Calculated properties

amorphous In-Ga-O with In:Ga = 1:5, Ga atom (bonded to 3 O and 1 H; to 4 O without the defect; 1.63 Å from the defect) at an O vacancy holding one H (charge +1; as H on metal; the missing O was bonded to 1 In and 2 Ga; nearest metals Ga at 1.6 Å, Ga at 2.0 Å, In at 2.5 Å, Ga at 3.3 Å and Ga at 3.6 Å) by r²SCAN (remark: such values missed their lab check; a learned potential made the glass) -> ⁷¹Ga C_Q 31.9 MHz, electric-field-gradient (EFG) asymmetry η 0.43
β-Si<sub>3</sub>N<sub>4</sub> (0001) facet functionalized with NH<sub>2</sub> at 6.0/nm² and NH at 6.0/nm², N atom (in a molecule with no bond to the surface; bonded to 2 C and Hf; accepting an H bond from N; one of 4 alike) of intact adsorbed Hf(NEtMe)4, 0.67 nm⁻² coverage by PBEsol ΔSCF on r2SCAN+rVV10 geometries (remark: its lab check passed, but had no case like this) -> N 1s BE (vs. E<sub>vac</sub> of the adsorbate-free surface, one-point calibration to experiment) 402.25 eV, XPS chemical shift of N 1s from the substrate component 1.70 eV